(NH₄)₂NaAlF₆ (space group #225), p-type conduction by r2SCAN + spin-orbit coupling (remark: The holes are so heavy that they may hop rather than move in bands, which the calculation assumes) -> Seebeck coefficient S at T = 600 K and doping concentration 1e+18 cm⁻³ 887 μV K⁻¹, Seebeck coefficient S at T = 600 K and doping concentration 1e+19 cm⁻³ 689 μV K⁻¹, Seebeck coefficient S at T = 600 K and doping concentration 1e+20 cm⁻³ 490 μV K⁻¹, Seebeck coefficient S at T = 600 K and doping concentration 1e+21 cm⁻³ 291 μV K⁻¹